Computed values

sellaite (MgF2), (001) surface plane, 7.5 Å thick film | HSE06@PBE | theoretical smallest direct gap 8.161 eV [measured: bulk MgF2 (P42/mnm): optical gap = 11.8 eV (single crystal, approximate one-photon absorption edge)]